{"formula": "bare Ge(100), with buckled dimers (p(2×2))", "case": "etch step PF3(g) → F (on 1 Ge) + PF2 (on 1 Ge) (PF3 breaking its P-F bond), 1.28 nm² cell", "xc": "r2SCAN+rVV10", "remark": "so low a frequency is only rough", "TS imag. freq. (lower limit) [cm^-1]": 182}
{"formula": "decomposition of chemisorbed or physisorbed Al(C2H5)F to surface-bound Al(C2H5) and F on Al/Co-terminated CoAl(110)", "xc": "harmonic transition-state theory on RPBE//rev-vdW-DF2", "log10 of the forward rate coefficient in s⁻¹ at 200 °C": 6.7, "log10 of the forward rate coefficient in s⁻¹ at 300 °C": 7.8, "log10 of the forward rate coefficient in s⁻¹ at 400 °C": 8.5, "log10 of the backward rate constant in site⁻¹ s⁻¹ at 300 °C and unit coverages": 12.2}